## Ti6AlSiC4 (space group P-6m2)
PBE results
formation energy per atom: -0.85 eV/atom

## Pt2Ni2GeSi3 (space group Pm)
PET-OMat-S (machine-learned potential) results
formation energy per atom: -0.52 eV/atom

## monoclinic Ga5As4Sb (space group Cm)
MACE-MPA-0 (machine-learned potential) results
formation energy per atom: -0.30 eV/atom

## tetragonal MnPt2Co3 (space group P4/mmm)
PBEsol results
formation energy per atom: 0.00 eV/atom

## orthorhombic Ti2PbBaO6 (space group Pmm2)
SevenNet-l3i5 (machine-learned potential) results
remark: doubtful: it relaxed to a cell whose proportions differ from the given one's by over 8%
formation energy per atom: -2.70 eV/atom

## tetragonal MgPb2F6 (space group I4/mmm)
SevenNet-0 (machine-learned potential) results
formation energy per atom: -2.71 eV/atom

## rhombohedral Li3SI (space group R3)
r2SCAN+D4 results
formation energy per atom: -1.48 eV/atom

## hexagonal Y3CCl5 (space group P-62m)
PBE results
remark: doubtful: it includes the strain energy of another functional's geometry
formation energy per atom: -1.20 eV/atom